First-principles data

| formula | symmetry | experiment | method | remark | calculated energy band gap [eV] |
|---|---|---|---|---|---|
| Gd$_4$N$_2$SeS$_2$ | C2/m, no. 12 | - | HSE06 | - | 2.1 |
| PbAl$_4$O$_7$ | Pmn2$_1$, no. 31 | - | HSE06 | - | 5.1 |
| SrLaReN$_4$ | P2$_1$/m, no. 11 | - | HSE06 | - | 3.3 |
| Ac$_2$SbH$_3$ | C2/m, no. 12 | - | HSE06 | - | 1.4 |
| Na$_2$LiMnCl$_6$ | P1, no. 1 | - | r2SCAN+U | - | 0.8 |
| CoIrBi6 | C2/m | - | r2SCAN+rVV10 | - | 0.0 |
| Mn(N2H5)2(SO4)2 | P-1 | - | HSE06 | - | 5.7 |
| C$_{11}$H$_{16}$Cl$_2$CuN$_4$ | P$\bar{1}$, no. 2 | - | HSE06 | - | 3.2 |
| CuSbTe$_2$ | Pnma, no. 62 | - | HSE06 | - | 0.8 |
| CaAc$_2$IrO$_6$ | P2$_1$/c, no. 14 | - | r2SCAN | - | 0.1 |
| Ba3InSb3 | Cmce | - | HSE06 | - | 0.7 |
| GdC$_2$ | I4/mmm, no. 139 | - | r2SCAN | - | 0.0 |
| Cr(SH)S | Pnma, no. 62 | - | HSE06 | - | 1.8 |
| Cs$_2$OsCl$_2$F$_4$ | Fmmm, no. 69 | - | r2SCAN+rVV10 | - | 0.6 |
| C$_{18}$H$_{28}$Cl$_2$F$_{10}$P$_2$Pd | P$\bar{1}$, no. 2 | - | HSE06 | - | 3.9 |
| Li2RuBr6 | P-31m | - | r2SCAN+rVV10 | - | 0.2 |
| CuInHfSe3 | P21/m | - | HSE06 | - | 1.1 |
| Zn$_5$Ga$_3$ | Cmmm, no. 65 | - | r2SCAN | - | 0.0 |
| CsClO3 | R3m | - | HSE06 | - | 7.0 |
| Ta$_2$VSe$_6$ | C2/m, no. 12 | - | HSE06 | - | 0.3 |
| RbMo3S3 | P63/m | - | HSE06 | - | 0.0 |
| BrF$_3$ | Cmc2$_1$, no. 36 | - | HSE06 | - | 4.1 |
| Sr$_2$FeInO$_5$ | Cmc2$_1$, no. 36 | - | HSE06 | - | 4.2 |
| Tl$_4$Y$_3$ScS$_8$ | R$\bar{3}$m, no. 166 | - | r2SCAN+rVV10 | - | 1.4 |
| MgAl$_2$O$_4$ | Pnma, no. 62 | - | HSE06 | - | 5.9 |
| Rb$_2$TlGeBr$_5$ | Cmc2$_1$, no. 36 | - | r2SCAN+rVV10 | - | 2.0 |
| ErRh3Si2 | Imma | - | r2SCAN | 4f levels left out | 0.0 |
| Cu$_3$Ni$_3$S$_8$ | R$\bar{3}$m, no. 166 | - | HSE06 | - | 0.0 |
| ErCdNpO$_6$ | P4$_2$nm, no. 102 | - | HSE06 | 4f levels left out | 2.9 |
| Y$_2$GeO$_5$ | Pnma, no. 62 | - | HSE06 | - | 5.4 |
| Sr$_4$Nb$_2$O$_9$ | Immm, no. 71 | - | HSE06 | - | 4.4 |
| Tl$_2$SiS$_3$ | C2/m, no. 12 | Tl2SiS3 (P-1): band gap 2.6 eV | HSE06 | - | 2.5 |